Simulation summary

compound & symmetry & system & theory & remark & result \\
\hline
Fe3Al2Ge & P63/mmc & (10-10) surface, 4.2 Å film & LDA & doubtful: it includes the strain energy of another functional's geometry & surface energy 2.25 J/m2 \\
Co$_{6}$PdMn & P-6m2 & - & PET-OMat-S (machine-learned potential) & - & formation energy 0.07 eV/atom \\
MnHfAs2O8 & I-4m2 & - & r²SCAN & not the ground state & largest spin moment on one atom 4.441 μB \\
Ti$_{3}$Te$_{4}$ & - & thin film exposing the (110) face, about 7 Å thick, with S for the outermost Te & HSE06 & - & largest spin moment on one atom 1.113 μB \\
CdYCsBr$_{6}$ & P312 & - & SOGGA & - & mean electronic relative permittivity 3.007; long-wavelength refractive index (mean over directions) 1.734; birefringence (extraordinary less ordinary index) -0.146 \\
Nb3Si2 & P4/mbm & Mn substituting for Nb (6-fold site), 1 in 18 & r²SCAN & - & substitution energy 1.21 eV \\
Pd$_{7}$Ca & Fm-3m & - & HSE06 & - & density of states within about 0.4 eV of the Fermi level 0.831 states/eV per atom \\
BaO & - & (10-10) film, about 8 Å thick, with Ca for the outermost Ba & r²SCAN & - & ionization potential 3.81 eV \\